Formula & Space group & System & Method & Result \\
\hline
Cs$_{2}$RbAlF$_{6}$ & Fm$\bar{3}$m, cubic & - & SevenNet-0 (machine-learned potential) & formation energy from the elements -3.15 eV/atom \\
C54 titanium disilicide & Fddd, orthorhombic & +1.2% strain applied along the [100] axis & optB86b-vdW & density of states within about 0.2 eV of the Fermi energy 0.371 states/eV per atom \\
Al$_{3}$NPAs & Imm2, orthorhombic & (001) plane strained biaxially by -1% & revTPSS & E(ε) − E(0) 1.524 meV atom⁻¹; avg. in-plane stress (+ = tension) -1.435 GPa \\
RaSrBr$_{4}$ & R$\bar{3}$m, rhombohedral & - & TASK & electron effective mass m* 0.74 m0 \\